PET-OMat-S+D3(BJ) (machine-learned potential) run on ordered HfSe1.5Te0.5 [Pm], antimony incorporated on the selenium sublattice (SbSe) (site 2 of 3), 1 in every 12 substituted finished: substitution energy = 2.30 eV
vdW-DF3-opt2 run on A15 Nb3Ir, vanadium incorporated on the iridium sublattice, 1 in every 8 substituted (remark: doubtful: it includes the strain energy of another functional's geometry) finished: substitution energy = 1.60 eV
LDA run on Zn5S2Se3 [Cm], As substituting for Se (site 2 of 3), 1 in 9 (remark: doubtful: it includes the strain energy of another functional's geometry) finished: substitution energy = 1.92 eV
PBEsol run on SnGe11 [P1], Al substituting for Ge (site 9 of 11), 1 in 33 finished: substitution energy = 0.19 eV
r2SCAN run on TaPd [P4/nmm], titanium incorporated on the palladium sublattice (TiPd), 1 in every 16 substituted finished: substitution energy = 1.33 eV
PBEsol run on Hf3CN2 [P4/mmm], lead incorporated on the hafnium sublattice (PbHf) (next to 2 C and 4 N), 1 in every 24 substituted finished: substitution energy = 7.80 eV
HSE06 run on hexagonal MnCoGe [P63/mmc], Ni substituting for Co, 1 in 12 (remark: doubtful: it includes the strain energy of another functional's geometry) finished: substitution energy = -0.72 eV
PBEsol run on Hf2Zr4CN5 [Pmmm], As substituting for N (site 1 of 3), 1 in 20 finished: substitution energy = 4.80 eV
HSE06 run on La2Au3ZnGa4 [P-4m2], Ge substituting for Ga (site 1 of 3), 1 in 16 finished: substitution energy = 0.33 eV
HSE06 run on Na2CoF2Cl2 [C2/m], Se substituting for Cl, 1 in 8 (remark: doubtful: it includes the strain energy of another functional's geometry) finished: substitution energy = 3.42 eV
PBEsol run on In2Ga5Sb7 [I-4m2], aluminum incorporated on the gallium sublattice (AlGa) (site 2 of 3), 1 in every 10 substituted finished: substitution energy = 0.02 eV
LDA run on zinc blende GaP, boron incorporated on the gallium sublattice (BGa), 1 in every 27 substituted (remark: doubtful: it includes the strain energy of another functional's geometry) finished: substitution energy = 1.18 eV
PBEsol run on AcRhH6 [R-3m], titanium incorporated on the rhodium sublattice (TiRh), 1 in every 4 substituted finished: substitution energy = 2.14 eV
PBEsol run on In2GaP2Sb [Imm2], germanium incorporated on the gallium sublattice (GeGa), 1 in every 5 substituted (remark: doubtful: it relaxed to a cell whose proportions differ from the given one's by over 8%) finished: substitution energy = 1.20 eV
PBEsol run on La2PtNi3As4 [C222], Ag substituting for Ni (5-fold site), 1 in 9 finished: substitution energy = 1.38 eV
r2SCAN run on SrSnO3 [C222_1], nitrogen incorporated on the oxygen sublattice (NO) (site 1 of 4), 1 in every 24 substituted finished: substitution energy = 5.25 eV
PBEsol run on InGa5As4Sb2 [Pmm2], zinc incorporated on the gallium sublattice (ZnGa) (site 3 of 5), 1 in every 10 substituted finished: substitution energy = 0.37 eV
r2SCAN run on MgNbPd6 [P4/mmm], Sc substituting for Nb, 1 in 4 finished: substitution energy = -1.28 eV
OFR2 run on Nb3Al2C [P4_132], rhenium incorporated on the niobium sublattice (ReNb), 1 in every 12 substituted (remark: doubtful: it includes the strain energy of another functional's geometry) finished: substitution energy = 1.05 eV
vdW-DF-cx run on In6Se5S [P3m1], Cl substituting for S, 1 in 4 (remark: doubtful: it includes the strain energy of another functional's geometry) finished: substitution energy = 0.50 eV
HSE06 run on Ca4Cu3Al [Pmm2], silver incorporated on the copper sublattice (AgCu) (site 1 of 3), 1 in every 12 substituted finished: substitution energy = -0.33 eV
r2SCAN+D3(BJ) run on orthorhombic BeSiN2, rhenium incorporated on the silicon sublattice (ReSi), 1 in every 8 substituted finished: substitution energy = 6.90 eV
r2SCAN+D3(BJ)-ATM run on stannite Cu2ZnSiTe4 [I-42m], Sn substituting for Te, 1 in 16 finished: substitution energy = 1.79 eV
WC run on Ge7S3Se2Te2 [P1], As substituting for Te (site 2 of 2), 1 in 4 (remark: doubtful: it includes the strain energy of another functional's geometry) finished: substitution energy = 0.29 eV
MACE-MPA-0 (machine-learned potential) run on ScGaAl4N6 [P3m1], phosphorus incorporated on the nitrogen sublattice (PN) (site 2 of 6), 1 in every 24 substituted finished: substitution energy = 3.63 eV
vdW-DF2 run on La2Pd3TiSn4 [C222], bismuth incorporated on the tin sublattice (BiSn) (site 2 of 3), 1 in every 12 substituted (remark: doubtful: it includes the strain energy of another functional's geometry) finished: substitution energy = 0.41 eV
r2SCAN run on TaCoAl5 [P4/mmm], ruthenium incorporated on the cobalt sublattice (RuCo), 1 in every 4 substituted finished: substitution energy = -0.57 eV
WC run on Zr2CuS4 [I4_1/amd], gold incorporated on the copper sublattice (AuCu), 1 in every 4 substituted (remark: doubtful: it includes the strain energy of another functional's geometry) finished: substitution energy = 1.05 eV
PET-OMat-S (machine-learned potential) run on MgMnP [P4/nmm], Pb substituting for Mg, 1 in 8 finished: substitution energy = 2.02 eV
PBEsol run on W2Si [Fddd], gallium incorporated on the silicon sublattice (GaSi), 1 in every 12 substituted finished: substitution energy = 1.32 eV
r2SCAN+SOC run on AlB2-type NbB2 [P6/mmm], rhodium incorporated on the niobium sublattice (RhNb), 1 in every 8 substituted (remark: doubtful) finished: substitution energy = 2.68 eV
mBEEF run on Ag2HgSnS3Se [Cm], chlorine incorporated on the sulfur sublattice (ClS) (site 1 of 2), 1 in every 12 substituted (remark: doubtful: it includes the strain energy of another functional's geometry) finished: substitution energy = -0.19 eV